Calculated properties

hexagonal La2O3 with a bare (0001) surface, B atom (in B2H6; bonded to 3 H, and to O of the surface) of reacted B2H6 (rearranged), surface coverage 0.83 nm⁻² by PBEsol ΔSCF on r2SCAN+rVV10 geometries (remark: its lab check passed, but had no case like this; other products may be lower; a little less sure, as it converged slowly) → B 1s core-level binding energy (CLBE, from the surface's pre-adsorption vacuum level, aligned to one measured peak) 194.66 eV
hexagonal germanium(IV) oxide, Si replacing Ge next to Al replacing Ge, charge -1, C1 symmetry, local vibrational mode: the 10th highest of 11, in a phonon gap by DFT-r2SCAN (remark: its lab check passed, but had no case like this) → Δω_harm (²⁸Si→³⁰Si at defect Si) -1.7 cm-1
TiSi2 (Fddd), randomly placed Mg atoms on Ti sites, 11.9 per 100 lattice sites, or 36% of the Ti sites by DFT-PBEsol → rms displacement u_rms of atoms from their lattice sites 0.11 Å, ε_max, largest principal strain against the volume-matched perfect crystal, in any cell, ±2 pp 1.0 %
Te on S's site beside a vacancy of S in the same plane in free-standing monolayer 2H-WS2 by r2SCAN+rVV10 (remark: such values missed their lab check) → (0/1-) CTL above the VBM 1.77 eV, (0/1-) CTL below the CBM 0.20 eV, Fermi-level position of the 0/-1 charge-state transition, with the vacuum level as zero -4.18 eV